Simulation summary

DFT (PBE) gives the (110) surface of MnCoSb4 (space group P2/m) (5.7 Å film) a DOS near EF (about ±0.2 eV) of 0.429 states/eV per atom, a near-EF spin polarization of -25.91 % and a largest atomic spin magnetic moment of 0.467 Bohr magnetons.
DFT (PBEsol) predicts that a film with its surfaces parallel to the (110) planes of V₂CB (parent-cubic {100} orientation, thickness of about 8 Å, with replacement of the outermost vanadium by niobium) has a DOS near EF (about ±0.2 eV) of 0.371 states/eV per atom.